When the (11-3) surface of ZrNi3Ge2 (C2/m) (no spin) is calculated with r2SCAN+rVV10, the specific surface energy is 1.86 J m⁻². We ran r²SCAN on a (110)-oriented K2MgSnTe4 surface (I-42m) (remark: may be polar) and found that its specific surface energy is 0.61 J m⁻². We ran r2SCAN+rVV10 on a (102)-oriented CdI2 surface (I-42d) and found that its specific surface energy is 0.30 J m⁻². We ran r2SCAN+rVV10 on a (10-4)-oriented Ba2MgBr6 surface (P2_1/c) and found that its specific surface energy is 0.35 J m⁻². When the (201) surface of HfTiN2 (C2/m) is calculated with r²SCAN, the specific surface energy is 1.82 J m⁻². We ran r²SCAN on a (111)-oriented Ni5B2 surface (C2/c) (spin-unpolarized) and found that its specific surface energy is 2.49 J m⁻². We ran r²SCAN on a (310)-oriented Mg2HgSe3 surface (Cmc2_1) and found that its specific surface energy is 0.37 J m⁻². We ran GGA-PBEsol on a (10-10)-oriented Sc3Si5 surface (P-62m) and found that its specific surface energy is 1.23 J m⁻². We ran r²SCAN on a (111)-oriented Sr(NO3)2 surface (Pa-3) and found that its specific surface energy is 0.26 J m⁻². When a (-111)-oriented YIn24Al7N32 surface (P1) is calculated with r²SCAN, the specific surface energy is 1.50 J m⁻². We ran r²SCAN on a (11-3)-oriented La8Ag7CuO16 surface (P-1) and found that its specific surface energy is 0.57 J m⁻². We ran r²SCAN on a (001)-oriented CaMg15Te8S8 surface (C2) and found that its specific surface energy is 0.66 J m⁻². We ran r²SCAN on a (112)-oriented GdFe2GeC surface (Cmcm) and found that its specific surface energy is 1.52 J m⁻². We ran r²SCAN on the (112) surface of ZrPdSb (Pnma) and found that its specific surface energy is 1.16 J m⁻². We ran GGA-PBEsol on the (105) surface of Ca5Ni2Sb (I4/mcm) (no spin) and found that its specific surface energy is 0.75 J m⁻². We ran r²SCAN on a (312)-oriented Nd5Ir2 surface (C2/c) and found that its specific surface energy is 0.98 J m⁻². We ran r2SCAN+rVV10 on a (112)-oriented Ba3AlO5 surface (I4/mcm) and found that its specific surface energy is 0.90 J m⁻². When a (101)-oriented ZrTiIr surface (Pnma) is calculated with r²SCAN, the specific surface energy is 2.09 J m⁻². When the (31-1) surface of Th5Rh2 (C2/c) is calculated with r²SCAN, the specific surface energy is 1.28 J m⁻². We ran r²SCAN on a (100)-oriented Ca3Al2P4 surface (C2/c) and found that its specific surface energy is 0.77 J m⁻². When a (10-10)-oriented CuGa15Si16O48 surface (P31m) is calculated with r²SCAN, the specific surface energy is 1.37 J m⁻². When the (130) surface of PbZrO3 (I4/m) is calculated with r²SCAN, the specific surface energy is 0.40 J m⁻². When a (01-12)-oriented MgHf2Ni9 surface (R-3m) is calculated with r²SCAN, the specific surface energy is 2.20 J m⁻². When a (310)-oriented filled skutterudite LaRu4Sb12 surface is calculated with r²SCAN, the specific surface energy is 1.05 J m⁻².